{"compound": "chalcopyrite ZnSnP₂", "space_group": "#122", "system": "Cr substituting for Sn (Cr_Sn), 1 in 8", "method": "PBEsol", "substitution energy [eV]": 1.12}
{"compound": "NiCo2S4", "space_group": "Fd-3m", "method": "r2SCAN", "density of states within about 0.4 eV of the Fermi level [states/eV per atom]": 0.542}
{"compound": "Zr2NiAu3Al2", "space_group": "P3m1", "system": "Ti substituting for Zr (next to 6 Al, 7 Au and 1 Ni), 12.5% Ti", "method": "HSE03", "density of states within about 0.4 eV of the Fermi level [states/eV per atom]": 0.399}
{"compound": "Cu₄CoSnSiS₇", "space_group": "#1", "method": "LDA", "remark": "not the ground state", "largest spin moment on one atom [μB]": 1.923}
{"compound": "T1-Mo₅Si₃", "system": "Sb substituting for Si (Sb_Si) (next to 8 Mo and 2 Si), 1 in 18", "method": "PBEsol", "substitution energy [eV]": 3.18}
{"compound": "MoCo₂Pt", "space_group": "#119", "method": "r2SCAN", "lattice constant a [Å]": 3.713, "lattice constant c [Å]": 7.574, "density [g/cm³]": 13.01, "mean distance to the nearest neighbour [Å]": 2.625, "shortest distance between two atoms [Å]": 2.625}
{"compound": "CuZrP₂", "space_group": "#129", "method": "HISS", "density of states within about 0.4 eV of the Fermi level [states/eV per atom]": 0.219}
{"compound": "W3As5Br", "space_group": "C2/m", "system": "close pair", "method": "vdW-DF3-opt1", "remark": "doubtful: it includes the strain energy of another functional's geometry", "interaction energy of the pair (negative for attraction) [eV]": -1.379}
{"compound": "Zr2Br5Cl", "space_group": "Amm2", "system": "Nb substituting for Zr, 1 in 8", "method": "r²SCAN+rVV10", "remark": "doubtful: it includes the strain energy of another functional's geometry", "substitution energy [eV]": 2.62}
{"compound": "ZrTa₂C", "space_group": "#65", "method": "SevenNet-l3i5 (machine-learned potential)", "bulk modulus [GPa]": 145}
{"compound": "CsBrClF", "space_group": "#186", "method": "PBEsol", "energy of formation [eV/atom]": -1.52}
{"compound": "Fe₂Pt₃Ni₃", "space_group": "#47", "method": "SOGGA", "density of states within about 0.4 eV of the Fermi level [states/eV per atom]": 0.966, "spin polarisation near the Fermi level [%]": -52.20, "largest spin moment on one atom [μB]": 3.099}
{"compound": "Zr3Mn2Zn", "space_group": "P4/mmm", "system": "(110) surface, 6.8 Å film", "method": "r2SCAN", "density of states within about 0.2 eV of the Fermi level [states/eV per atom]": 0.822, "spin polarisation near the Fermi level [%]": -40.13, "largest spin moment on one atom [μB]": 3.142}
{"compound": "LiNbO₃", "space_group": "#6", "system": "N substituting for O (N_O) (2-fold site), 1 in 18", "method": "r2SCAN", "net spin moment of the cell [μB]": 1, "largest spin moment on one atom [μB]": 0.542}
{"compound": "InGa₃P₃As (11-20)", "space_group": "#160", "system": "5.9 Å film", "method": "PBEsol", "electron affinity [eV]": 4.93}
{"compound": "Y₃Cu₂Al", "space_group": "#123", "system": "neutral antisite Cu on the Al sublattice (Cu_Al), 24-atom cell, from the pure elements", "method": "PBEsol", "defect formation energy [eV]": 0.70}
{"compound": "Sc2Pd4ZnIn", "space_group": "R-3m", "system": "(10-10) surface, 5.2 Å film", "method": "PBEsol", "surface energy [J/m2]": 1.48}
{"compound": "AgCu₃ (11-20)", "space_group": "#166", "system": "4.0 Å film", "method": "PBEsol", "surface energy [J/m2]": 1.55}
{"compound": "ZrIn₂Al (100)", "space_group": "#139", "system": "10.3 Å film", "method": "SCAN+rVV10", "work function [eV]": 4.33}
{"compound": "MgPdF6", "space_group": "R-3", "system": "Na substituting for Mg, 1 in 4", "method": "BEEF-vdW", "computed widest gap near the Fermi level [eV]": 1.688, "computed gap between filled and empty levels [eV]": 0.000}
{"compound": "Mn₃Cr₂Fe₃Co₃Si₅", "space_group": "#160", "method": "r2SCAN", "remark": "doubtful", "energy of formation [eV/atom]": -0.29}
{"compound": "TiPdGe", "space_group": "#189", "method": "RPA@r²SCAN", "energy of formation [eV/atom]": -0.72}
{"compound": "Co2Hf3Si4", "space_group": "C2/m", "system": "(110) surface, 7.1 Å film", "method": "PBEsol", "work function [eV]": 3.88}
{"compound": "Ti₃Ru₂ (101)", "space_group": "#123", "system": "6.0 Å film", "method": "HSEsol", "work function [eV]": 3.79}